According to r²SCAN, the oxygen interstitial in InP (indium phosphide) (charge 0, C1 but nearly Cs symmetry, local vibrational mode: the 4th highest of 5 found about its light atoms, mostly of atoms other than the defect's O) (remark: the defect has a further local mode, which wasn't calculated; may lie within the host's longitudinal optical band) has a kinetic energy distribution (KED) fraction for one phosphorus atom 1.58 Å from the defect's oxygen of 0.65, a mode kinetic energy fraction on the larger contributor of 2 nearby In atoms of 0.04 and a fractional contribution of a nearby indium atom to the kinetic energy of the mode (lesser of 2 such contributions) of 0.03.
According to r²SCAN, the magnesium-phosphorus pair (Mg<sub>Si</sub>–P<sub>C</sub>) in 4H-SiC (4H polytype, charge 0, Cs but nearly C3v symmetry, local vibrational mode: the 2nd highest of 4, in a phonon gap) has a kinetic energy distribution (KED) fraction for one carbon atom 2.02 Å from the defect's magnesium of 0.32, a kinetic energy distribution (KED) fraction for one carbon atom 2.03 Å from the defect's magnesium of 0.25, a fractional contribution of the defect's magnesium atom to the kinetic energy of the mode of 0.13, a kinetic energy distribution (KED) fraction for one carbon atom 2.52 Å from the defect's magnesium of 0.04 and a fraction of the mode's kinetic energy on a nearby Si atom of 0.04.
At the r²SCAN level, the boron-scandium pair (B<sub>Al</sub>–Sc<sub>Al</sub>) in AlN (aluminum nitride) (charge 0, C1 symmetry, local vibrational mode: the 2nd highest of 2, mostly of atoms other than the defect's B, in a phonon gap) shows a fractional contribution to the kinetic energy of the mode from one nitrogen atom located 1.62 Å from the defect boron of 0.14, a fraction of the mode's kinetic energy on a nearby N atom of 0.12, a fractional contribution to the kinetic energy of the mode from one nitrogen atom located 1.73 Å from the defect boron of 0.10, a fractional contribution to the kinetic energy of the mode from one nitrogen atom located 1.66 Å from the defect boron of 0.05, a fractional contribution of the defect's boron atom to the kinetic energy of the mode of 0.05 and a fractional contribution to the kinetic energy of the mode from one nitrogen atom located 1.68 Å from the defect boron of 0.03.
At the r²SCAN level, the lithium-manganese pair (Li<sub>Ga</sub>–Mn<sub>Ga</sub>) in GaN (gallium nitride) (charge -2, Cs symmetry, local vibrational mode: the 5th highest of 8, mainly a stretch of N-Li, in a phonon gap) shows a fractional contribution of the defect's lithium atom to the kinetic energy of the mode of 0.51, a fractional contribution to the kinetic energy of the mode from one nitrogen atom located 2.13 Å from the defect lithium of 0.36 and a tilt of the defect Li atom's oscillation direction away from the c-axis of 71 degrees.
According to r²SCAN, the carbon-vacancy pair (C<sub>As</sub>–V<sub>As</sub>) in GaAs (gallium arsenide) (charge 0, C1 symmetry, local vibrational mode: the 2nd highest of 3) has a fractional contribution of the defect's carbon atom to the kinetic energy of the mode of 0.94, a greater of the fractional contributions to the mode kinetic energy from the 2 Ga neighbours 2.06 Å away from the C of the defect of 0.03, a kinetic energy fraction of the mode localized on the smaller contributor of the 2 Ga neighbors at 2.06 Å from the defect C of 0.03 and an angle between ⟨110⟩ and the displacement of the defect C atom of 5 degrees.
At the r²SCAN level, the nitrogen-titanium pair (N<sub>S</sub>–Ti<sub>Mo</sub>) in molybdenite (MoS<sub>2</sub>) (P6<sub>3</sub>/mmc, hexagonal) (2H polytype, at the measured lattice, charge -1, Cs symmetry, local vibrational mode: the 5th highest of 5, mostly of atoms other than the defect's N, in a phonon gap) shows a normalized kinetic energy distribution (KED) weight of the S atom contributing most to the mode out of 3 nearby of 0.34, a kinetic energy distribution (KED) fraction for one molybdenum atom 1.98 Å from the defect's nitrogen of 0.14, a kinetic energy distribution (KED) fraction for one molybdenum atom 1.99 Å from the defect's nitrogen of 0.14, a fractional contribution of a nearby sulfur atom to the kinetic energy of the mode (2nd highest of 3 such contributions) of 0.07, a fractional contribution of a nearby sulfur atom to the kinetic energy of the mode (3rd highest of 3 such contributions) of 0.06 and a kinetic energy distribution (KED) fraction for one titanium atom 1.96 Å from the defect's nitrogen of 0.04.
According to r²SCAN, Ta on Hf's site next to interstitial H in monoclinic HfO2 (P21/c) (charge -1, C1 symmetry, local vibrational mode: the highest of 3, mainly a stretch of Ta-H) has a fractional contribution of the defect's hydrogen atom to the kinetic energy of the mode of 0.99.
According to r²SCAN, N on O's site next to interstitial Li in wurtzite ZnO (P63mc) (charge 0, Cs symmetry, local vibrational mode: the 6th highest of 6, mostly of atoms other than the defect's N and Li, in a phonon gap) has a proportion of the vibrational mode's kinetic energy carried by an O neighbour 1.91 Å away from the Li of the defect (greater share of 2 such neighbours) of 0.50, a proportion of the vibrational mode's kinetic energy carried by an O neighbour 1.91 Å away from the Li of the defect (lesser share of 2 such neighbours) of 0.11, a fraction of the mode's kinetic energy on a nearby O atom of 0.10, a kinetic energy distribution (KED) fraction for one zinc atom 2.41 Å from the defect's lithium of 0.03 and a kinetic energy distribution (KED) fraction for one zinc atom 2.42 Å from the defect's lithium of 0.02.
According to r²SCAN, the gallium-nitrogen pair (Ga<sub>Ge</sub>–N<sub>O</sub>) in rutile GeO<sub>2</sub> (P4<sub>2</sub>/mnm, tetragonal) (charge +4, C1 symmetry, local vibrational mode: the highest of 2 found about its light atoms, mainly a stretch of O-N) has a fractional contribution of the defect's nitrogen atom to the kinetic energy of the mode of 0.52, a fractional contribution to the kinetic energy of the mode from one oxygen atom located 1.26 Å from the defect nitrogen of 0.37, a fractional contribution to the kinetic energy of the mode from one oxygen atom located 1.28 Å from the defect nitrogen of 0.10 and a tilt of the defect N atom's oscillation direction away from the c-axis of 55 degrees.